DFT results

Task: estimate the r²SCAN result for InCo2Zr2 in P4/mbm.
Answer: rms displacement along one axis at 298 K (Zr) 0.073 Å, rms displacement along one axis at 298 K (Co) 0.078 Å and rms displacement along one axis at 298 K (In) 0.078 Å

Q: What does r2SCAN+U give for Cr2Ni3O8 in C222_1?
A: The rms displacement along one axis at 298 K (Ni) is 0.069 Å, the rms displacement along one axis at 298 K (Cr) is 0.061 Å and the rms displacement along one axis at 298 K (O) is 0.078 Å.

Task: estimate the r2SCAN+U result for Cr3Zn2O8 in P6_3mc.
Answer: rms displacement along one axis at 298 K (Zn) 0.076 Å, rms displacement along one axis at 298 K (Cr) 0.064 Å and rms displacement along one axis at 298 K (O) 0.074 Å

Q: What does r²SCAN give for GaAgS2 in Pna2_1?
A: The rms displacement along one axis at 298 K (Ag) is 0.165 Å, the rms displacement along one axis at 298 K (Ga) is 0.104 Å and the rms displacement along one axis at 298 K (S) is 0.112 Å.

Q: What does r²SCAN give for La2NHTe in I-4m2?
A: The rms displacement along one axis at 298 K (La) is 0.080 Å, the rms displacement along one axis at 298 K (N) is 0.089 Å, the rms displacement along one axis at 298 K (H) is 0.148 Å and the rms displacement along one axis at 298 K (Te) is 0.097 Å.

Task: estimate the r²SCAN result for Bi2O6Se in Ccce.
Answer: rms displacement along one axis at 298 K (Bi) 0.089 Å, rms displacement along one axis at 298 K (Se) 0.078 Å and rms displacement along one axis at 298 K (O) 0.105 Å

Task: estimate the r2SCAN+rVV10 result for MnPSe3 in R-3.
Answer: rms displacement along one axis at 298 K (Mn) 0.131 Å, rms displacement along one axis at 298 K (P) 0.101 Å and rms displacement along one axis at 298 K (Se) 0.114 Å

Q: What does r²SCAN give for FeMn2Ge5 in P-4n2?
A: The rms displacement along one axis at 298 K (Mn) is 0.071 Å, the rms displacement along one axis at 298 K (Fe) is 0.070 Å and the rms displacement along one axis at 298 K (Ge) is 0.088 Å.

Task: estimate the r²SCAN result for Cr3Ta3N in Fd-3m.
Answer: rms displacement along one axis at 298 K (Ta) 0.053 Å, rms displacement along one axis at 298 K (Cr) 0.059 Å and rms displacement along one axis at 298 K (N) 0.058 Å

Task: estimate the r²SCAN result for Al16Pd7Zr6 in Fm-3m.
Answer: rms displacement along one axis at 298 K (Zr) 0.075 Å, rms displacement along one axis at 298 K (Pd) 0.072 Å and rms displacement along one axis at 298 K (Al) 0.074 Å

Task: estimate the r²SCAN result for skutterudite IrP3.
Answer: rms displacement along one axis at 298 K (Ir) 0.046 Å and rms displacement along one axis at 298 K (P) 0.056 Å

Q: What does r²SCAN give for LiH3As2O7 in C2/m?
A: The rms displacement along one axis at 298 K (Li) is 0.129 Å, the rms displacement along one axis at 298 K (H) is 0.160 Å, the rms displacement along one axis at 298 K (As) is 0.086 Å and the rms displacement along one axis at 298 K (O) is 0.111 Å.

Q: What does r²SCAN give for SrCu2B2O6 in I-42m?
A: The rms displacement along one axis at 298 K (Sr) is 0.094 Å, the rms displacement along one axis at 298 K (Cu) is 0.106 Å, the rms displacement along one axis at 298 K (B) is 0.095 Å and the rms displacement along one axis at 298 K (O) is 0.120 Å.

Task: estimate the r2SCAN+rVV10 result for Y2Se2S in Immm.
Answer: rms displacement along one axis at 298 K (Y) 0.090 Å, rms displacement along one axis at 298 K (Se) 0.092 Å and rms displacement along one axis at 298 K (S) 0.110 Å

Task: estimate the r²SCAN result for double perovskite RuTbSr2O6.
Answer: rms displacement along one axis at 298 K (Sr) 0.088 Å, rms displacement along one axis at 298 K (Tb) 0.063 Å, rms displacement along one axis at 298 K (Ru) 0.054 Å and rms displacement along one axis at 298 K (O) 0.090 Å

Q: What does r²SCAN give for ordered Rb0.875Na0.125Si in Pa-3?
A: The rms displacement along one axis at 298 K (Rb) is 0.203 Å, the rms displacement along one axis at 298 K (Na) is 0.169 Å and the rms displacement along one axis at 298 K (Si) is 0.151 Å.

Task: estimate the r2SCAN+rVV10 result for AlK3Cs6Sb4 in P6_3/mmc.
Answer: rms displacement along one axis at 298 K (Cs) 0.175 Å, rms displacement along one axis at 298 K (K) 0.170 Å, rms displacement along one axis at 298 K (Al) 0.130 Å and rms displacement along one axis at 298 K (Sb) 0.144 Å

Task: estimate the r²SCAN result for rock-salt HoN.
Answer: rms displacement along one axis at 298 K (Ho) 0.058 Å and rms displacement along one axis at 298 K (N) 0.068 Å

Q: What does r²SCAN give for orthorhombic Mn2B?
A: The rms displacement along one axis at 298 K (Mn) is 0.053 Å and the rms displacement along one axis at 298 K (B) is 0.071 Å.

Task: estimate the r2SCAN+rVV10 result for Ca3As2P in P-62m.
Answer: rms displacement along one axis at 298 K (Ca) 0.092 Å, rms displacement along one axis at 298 K (As) 0.091 Å and rms displacement along one axis at 298 K (P) 0.090 Å

Task: estimate the r²SCAN result for SnCuLa2O6 in P2_1/m.
Answer: rms displacement along one axis at 298 K (La) 0.076 Å, rms displacement along one axis at 298 K (Cu) 0.074 Å, rms displacement along one axis at 298 K (Sn) 0.058 Å and rms displacement along one axis at 298 K (O) 0.087 Å

Q: What does r2SCAN+U give for NbCoSr4O8 in Cmmm?
A: The rms displacement along one axis at 298 K (Sr) is 0.076 Å, the rms displacement along one axis at 298 K (Co) is 0.052 Å, the rms displacement along one axis at 298 K (Nb) is 0.054 Å and the rms displacement along one axis at 298 K (O) is 0.081 Å.

Task: estimate the r²SCAN result for Sn4Cu3SrO12 in Im-3.
Answer: rms displacement along one axis at 298 K (Sr) 0.070 Å, rms displacement along one axis at 298 K (Cu) 0.068 Å, rms displacement along one axis at 298 K (Sn) 0.053 Å and rms displacement along one axis at 298 K (O) 0.074 Å

Task: estimate the r²SCAN result for Ga2Mg2SrN4 in Cm.
Answer: rms displacement along one axis at 298 K (Sr) 0.086 Å, rms displacement along one axis at 298 K (Mg) 0.072 Å, rms displacement along one axis at 298 K (Ga) 0.063 Å and rms displacement along one axis at 298 K (N) 0.072 Å

Task: estimate the r²SCAN result for 3R-GaAgO2.
Answer: rms displacement along one axis at 298 K (Ag) 0.088 Å, rms displacement along one axis at 298 K (Ga) 0.066 Å and rms displacement along one axis at 298 K (O) 0.073 Å

Q: What does r2SCAN+rVV10 give for Ba2YSe3 in C2/m?
A: The rms displacement along one axis at 298 K (Ba) is 0.100 Å, the rms displacement along one axis at 298 K (Y) is 0.098 Å and the rms displacement along one axis at 298 K (Se) is 0.097 Å.

Task: estimate the r²SCAN result for tetragonal Cu3YBa2O6.
Answer: rms displacement along one axis at 298 K (Ba) 0.087 Å, rms displacement along one axis at 298 K (Y) 0.072 Å, rms displacement along one axis at 298 K (Cu) 0.086 Å and rms displacement along one axis at 298 K (O) 0.095 Å

Q: What does r²SCAN give for Tm2SrO4 in Pnma?
A: The rms displacement along one axis at 298 K (Sr) is 0.076 Å, the rms displacement along one axis at 298 K (Tm) is 0.061 Å and the rms displacement along one axis at 298 K (O) is 0.076 Å.

Q: What does r2SCAN+rVV10 give for HgTe in F-43m?
A: The rms displacement along one axis at 298 K (Hg) is 0.215 Å and the rms displacement along one axis at 298 K (Te) is 0.159 Å.

Q: What does r²SCAN give for NbRhO4 in I4_1md?
A: The rms displacement along one axis at 298 K (Rh) is 0.052 Å, the rms displacement along one axis at 298 K (Nb) is 0.066 Å and the rms displacement along one axis at 298 K (O) is 0.073 Å.

Q: What does r²SCAN give for NaTiO5As in P2_1/c?
A: The rms displacement along one axis at 298 K (Na) is 0.133 Å, the rms displacement along one axis at 298 K (Ti) is 0.071 Å, the rms displacement along one axis at 298 K (As) is 0.066 Å and the rms displacement along one axis at 298 K (O) is 0.092 Å.

Q: What does r2SCAN+U give for Sn2CoO5 in Cmcm?
A: The rms displacement along one axis at 298 K (Co) is 0.073 Å, the rms displacement along one axis at 298 K (Sn) is 0.060 Å and the rms displacement along one axis at 298 K (O) is 0.087 Å.